DFT results

* PtOF$_{2}$ [Pca2$_{1}$, #29], two-dimensional crystal, 2 layers: HSE06+D3 theoretical E$_{gap}$ 2.42 eV
* Ca$_{2}$Pd$_{2}$Cu [Immm, #71], (100) facet, 8.5 Å film: HSE06 theoretical E$_{gap}$ 0.00 eV
* Ca$_{2}$Pd$_{2}$Bi [C2/c, #15], (100) facet, 19.4 Å film: r²SCAN+SOC theoretical E$_{gap}$ 0.00 eV
* AuAg$_{4}$Sn [Amm2, #38], (010) facet, 9.2 Å film: HSE06 theoretical E$_{gap}$ 0.00 eV
* HfZrS$_{2}$Se$_{2}$ [C2/m, #12]: HSE03 theoretical E$_{gap}$ 1.17 eV
* ordered In$_{0.5}$Ga$_{0.5}$S [C2/m, #12]: DD-RSH-CAM theoretical E$_{gap}$ 2.35 eV
* InSeO3F(1 0 0) surface [P21/m, No. 11], 8.4 Å film: HSE06 theoretical E$_{gap}$ 4.13 eV
* CaLa$_{2}$Zn [Immm, #71]: r²SCAN+D3(BJ) theoretical E$_{gap}$ 0.00 eV